Computed values

[rev-vdW-DF2] a 3-layer stack of InSe in AbbA BccB CaaC stacking, sites lettered from the bottom, anions in capitals, doped by two symmetric gates, carriers at 300 K, atoms held fixed (remark: not checked against measurements; rough if the carriers fill a light pocket): height of the Fermi level above the top of the valence band at 3×10¹³ holes per square centimeter = 14 meV, height of the Fermi level above the top of the valence band at 1×10¹³ holes per square centimeter = 50 meV, height of the Fermi level above the top of the valence band at 0.3×10¹³ holes per square centimeter = 83 meV, electron chemical potential referenced to the conduction band minimum (CBM) at n2D = 0.3×10¹³ cm⁻² = 66 meV, electron chemical potential referenced to the conduction band minimum (CBM) at n2D = 1×10¹³ cm⁻² = 145 meV, electron chemical potential referenced to the conduction band minimum (CBM) at n2D = 3×10¹³ cm⁻² = 406 meV
[rev-vdW-DF2] multilayer MoSe2 (N = 4 layers) in AbA/BcB/CaC/AbA registry, site letters run upward, cations lowercase and anions uppercase, doped between two symmetric gate electrodes, Fermi statistics at 300 K, nuclei fixed (remark: not checked against measurements; rough if the carriers fill a light pocket): height of the Fermi level above the top of the valence band at 3×10¹³ holes per square centimeter = -57 meV, height of the Fermi level above the top of the valence band at 1×10¹³ holes per square centimeter = -9 meV, height of the Fermi level above the top of the valence band at 0.3×10¹³ holes per square centimeter = 31 meV, electron chemical potential referenced to the conduction band minimum (CBM) at n2D = 0.3×10¹³ cm⁻² = -69 meV, electron chemical potential referenced to the conduction band minimum (CBM) at n2D = 1×10¹³ cm⁻² = -36 meV, electron chemical potential referenced to the conduction band minimum (CBM) at n2D = 3×10¹³ cm⁻² = -2 meV
[r2SCAN+rVV10] 3-layer H-MoTe2 with AbA CaC AbA stacking, site letters run upward, cations lowercase and anions uppercase, doped between two symmetric gate electrodes, Fermi statistics at 300 K, nuclei fixed (remark: not checked against measurements; rough if the carriers fill a light pocket): height of the Fermi level above the top of the valence band at 3×10¹³ holes per square centimeter = 0 meV, height of the Fermi level above the top of the valence band at 1×10¹³ holes per square centimeter = 35 meV, height of the Fermi level above the top of the valence band at 0.3×10¹³ holes per square centimeter = 64 meV, electron chemical potential referenced to the conduction band minimum (CBM) at n2D = 0.3×10¹³ cm⁻² = -83 meV, electron chemical potential referenced to the conduction band minimum (CBM) at n2D = 1×10¹³ cm⁻² = -50 meV, electron chemical potential referenced to the conduction band minimum (CBM) at n2D = 3×10¹³ cm⁻² = -20 meV
[rev-vdW-DF2 with spin-orbit coupling] 3-layer stack of BN in Ab Bc Ab stacking, site letters run upward, cations lowercase and anions uppercase, doped between two symmetric gate electrodes, Fermi statistics at 300 K, nuclei fixed (remark: not checked against measurements; rough if the carriers fill a light pocket): height of the Fermi level above the top of the valence band at 3×10¹³ holes per square centimeter = -7 meV, height of the Fermi level above the top of the valence band at 1×10¹³ holes per square centimeter = 29 meV, height of the Fermi level above the top of the valence band at 0.3×10¹³ holes per square centimeter = 63 meV
[rev-vdW-DF2 with spin-orbit coupling] monolayer WS2 on monolayer MoS2 at 0° twist with AbA BcB stacking, stacking listed bottom to top, anions in uppercase, strained to a common in-plane lattice constant, symmetric dual-gate doping, electronic temperature 300 K, fixed atomic positions (remark: not checked against measurements; rough if the carriers fill a light pocket): height of the Fermi level above the top of the valence band at 3×10¹³ holes per square centimeter = -67 meV, height of the Fermi level above the top of the valence band at 1×10¹³ holes per square centimeter = -8 meV, height of the Fermi level above the top of the valence band at 0.3×10¹³ holes per square centimeter = 32 meV, electron chemical potential referenced to the conduction band minimum (CBM) at n2D = 0.3×10¹³ cm⁻² = -41 meV, electron chemical potential referenced to the conduction band minimum (CBM) at n2D = 1×10¹³ cm⁻² = -13 meV, electron chemical potential referenced to the conduction band minimum (CBM) at n2D = 3×10¹³ cm⁻² = 5 meV
[DFT-LDA] stack of 3 MoS2 monolayers arranged AbA, BcB, CaC from bottom to top, site letters run upward, cations lowercase and anions uppercase, doped between two symmetric gate electrodes, Fermi statistics at 300 K, nuclei fixed (remark: not checked against measurements; rough if the carriers fill a light pocket): height of the Fermi level above the top of the valence band at 3×10¹³ holes per square centimeter = -92 meV, height of the Fermi level above the top of the valence band at 1×10¹³ holes per square centimeter = -20 meV, height of the Fermi level above the top of the valence band at 0.3×10¹³ holes per square centimeter = 23 meV, electron chemical potential referenced to the conduction band minimum (CBM) at n2D = 0.3×10¹³ cm⁻² = -71 meV, electron chemical potential referenced to the conduction band minimum (CBM) at n2D = 1×10¹³ cm⁻² = -38 meV, electron chemical potential referenced to the conduction band minimum (CBM) at n2D = 3×10¹³ cm⁻² = -4 meV
[rev-vdW-DF2] multilayer WS2 (N = 4 layers) in AbA/BcB/CaC/AbA registry, site letters run upward, cations lowercase and anions uppercase, doped between two symmetric gate electrodes, Fermi statistics at 300 K, nuclei fixed (remark: not checked against measurements; rough if the carriers fill a light pocket): height of the Fermi level above the top of the valence band at 3×10¹³ holes per square centimeter = -93 meV, height of the Fermi level above the top of the valence band at 1×10¹³ holes per square centimeter = -23 meV, height of the Fermi level above the top of the valence band at 0.3×10¹³ holes per square centimeter = 20 meV, electron chemical potential referenced to the conduction band minimum (CBM) at n2D = 0.3×10¹³ cm⁻² = -77 meV, electron chemical potential referenced to the conduction band minimum (CBM) at n2D = 1×10¹³ cm⁻² = -44 meV, electron chemical potential referenced to the conduction band minimum (CBM) at n2D = 3×10¹³ cm⁻² = -11 meV